First-principles data

When tetragonal CuTi3 (space group P4/mmm, #123) is calculated with r2SCAN meta-GGA, the enthalpy of formation is -0.1 eV/atom.
When tetragonal ordered TiSi0.75Ge0.25Te (space group I-42m, #121) is calculated with vdW-DF3-opt2 (remark: doubtful: it relaxed to a cell whose proportions differ from the given one's by over 8%), the enthalpy of formation is -0.6 eV/atom.
When SrMgZn2 (space group R-3m) (on the lattice of SrMgCu2) is calculated with DFT (PBEsol), the theoretical VBM–CBM gap is 0.0 eV.
We ran vdW-DF-C09 on Ti2Pt2GeSi (space group P-4m2) and found that its theoretical smallest valence-to-conduction band gap at the same k-point is 0.908 eV.
We ran PET-OMat-S (machine-learned potential) on tetragonal As4NiZr2 (space group P-4m2, #115) and found that its minimum optical phonon frequency ω_min at the Γ point (imaginary modes negative) is 88.27 cm-1.
When rhombohedral ordered Ga0.5Al0.5P (space group R-3m, #166) ((0001) in-plane biaxial strain of +3%, no out-of-plane cell relaxation) is calculated with SOGGA, the minimum optical phonon frequency ω_min at the Γ point (imaginary modes negative) is 56.12 cm-1.
We ran r2SCAN meta-GGA on trigonal Bi2CsIn5 (space group P3m1, #156) (in the unit cell of CsNa5Bi2) and found that its theoretical VBM–CBM gap is 0.0 eV.
When trigonal O6SnSrTe (space group P312, #149) is calculated with vdW-DF2, the θD from the mean sound velocity is 386.0 K.
We ran RPA@PBEsol on Li3Ga (space group Fm-3m) (remark: doubtful: it includes the strain energy of another functional's geometry) and found that its enthalpy of formation is -0.2 eV/atom.
We ran r2SCAN meta-GGA on Ba2SrCaTa2O9 (space group P-3m1) and found that its average electron effective mass is 0.67 m0.
We ran MGGAC on TaRhCo (space group P63/mmc) (+3% biaxial strain in the (0001) plane) and found that its near-Fermi-level density of states (DOS, window half-width ≈ 0.2 eV) is 1.001 states/eV per atom.
When 21R-CSi (+3.6% uniaxial deformation along [1-100]) is calculated with DFT (PBEsol), the εs is 11. In the lab, unstrained CSi (wurtzite, P63mc) shows a static permittivity of 9.66 (six-layer hexagonal cell).
When HCl (space group Cmc21) (at 1 GPa) is calculated with DD-r2SCANH, the theoretical VBM–CBM gap is 9.7 eV.
When tetragonal SZr (space group P4/nmm, #129) (biaxially strained by +2% in the (001) plane) is calculated with HSE03, the near-Fermi-level density of states (DOS, window half-width ≈ 0.2 eV) is 0.542 states/eV per atom and the ⟨σ∥⟩ (tension positive) is 4.733 GPa.
When rhombohedral IrLa (space group R-3m, #166) is calculated with SCAN (remark: doubtful: it includes the strain energy of another functional's geometry), the enthalpy of formation is -0.7 eV/atom.
When monoclinic P2PtSr (space group P2/m, #10) is calculated with DFT (PBEsol), the theoretical density is 6.774 g/cm3, the nearest-neighbor distance averaged over all atoms is 2.468 Å, the unit-cell edge length a is 4.501 Å, the lattice constant b is 3.894 Å, the lattice parameter c is 4.851 Å and the interaxial angle β in the conventional cell is 96.42 °.